| formula | space group | system | functional | calculated E_g (direct) [eV] | harmonic average of the effective mass of holes over crystal directions [mₑ] | elastic strain energy [meV/atom] | uniaxial stress σ (positive in tension) [GPa] |
|---|---|---|---|---|---|---|---|
| NaLiBeGeSe4 | I-4 | -0.5% uniaxial strain along [001] | HSE06 hybrid DFT | 3.453 | 0.615 | 0.035 | -0.081 |